{"formula": "NiRhNbO6", "sg": "P42nm", "xc": "r2SCAN+U and HSE06", "static dielectric constant κ": 81.7}
{"formula": "LaAgOSe", "sg": "P4/nmm", "xc": "DFT (r2SCAN)", "static dielectric constant κ": 21.9}
{"formula": "La2CrO6", "sg": "C2/c", "xc": "DFT (r2SCAN)", "static dielectric constant κ": 16.9}
{"formula": "CaZn2MnF8", "sg": "I-4", "xc": "r2SCAN+U and HSE06", "static dielectric constant κ": 18.6}
{"formula": "Sr2Mn(BO3)2", "sg": "C2/m", "xc": "r2SCAN+U and HSE06", "static dielectric constant κ": 11.2}
{"formula": "BiScO3", "sg": "R3c", "xc": "DFT (r2SCAN)", "static dielectric constant κ": 35.2}
{"formula": "KYHP3O10", "sg": "P-1", "xc": "DFT (r2SCAN)", "static dielectric constant κ": 7.0}
{"formula": "K2PtSe2", "sg": "Immm", "xc": "r2SCAN and r2SCAN+rVV10", "static dielectric constant κ": 8.6}
{"formula": "K4ZnP2", "sg": "R-3m", "xc": "r2SCAN and r2SCAN+rVV10", "static dielectric constant κ": 7.6}
{"formula": "CuAl2Cr3Se8", "sg": "R3m", "xc": "r2SCAN and PBEsol+U", "static dielectric constant κ": 14.8}
{"formula": "Mg2Ga2Te5", "sg": "P-3m1", "xc": "r2SCAN and r2SCAN+rVV10", "static dielectric constant κ": 13.6}
{"formula": "Ti6O11(OH)2", "sg": "C2/m", "xc": "DFT (r2SCAN)", "static dielectric constant κ": 20.8}